r2SCAN on r2SCAN+rVV10 geometries gives a free-standing (011) film of 8 cation layers cut from polar orthorhombic (Pca21) HfO2 (polar axis c, with 1 × (F⁻ added on the positive face and H⁺ added on the negative face) per 37 Å² cell) (remark: not checked against measurements; rough, as the bare film leaves this phase) an energy change from the bare film (per pair of charges put on the faces, taking up HF, negative if favorable) of -1.800 eV.
r2SCAN+rVV10 gives a vacuum-separated ZrO2 (001) slab containing 6 cation planes and constructed from the non-centrosymmetric orthorhombic structure (space group Pca2_1) (polar axis ∥ c, HCl coverage of 2 per 27 Å² cell on each face, face signs from as-cut P) (remark: not checked against measurements; the film left that phase as it relaxed, and what it became depends on the search; rough, as the bare film leaves this phase) an energy change from the bare film (per HCl taken up, negative if favorable) of -1.763 eV.
one-shot HSE06 on r2SCAN+rVV10 orbitals and geometries predicts that a free-standing (001) slab of tetragonal (P42/nmc) Hf0.5Zr0.5O2 with 6 cation layers (Miller indices referred to a 3.6 × 3.6 × 5.2 Å cell, alternating Hf and Zr planes, 3 H2O adsorbed per 26 Å² cell on each surface) (remark: the same calculation in r2SCAN+rVV10 missed its lab check; the film left that phase as it relaxed, and what it became depends on the search) has an energy change from the bare film (per H2O taken up, negative if favorable) of -0.932 eV.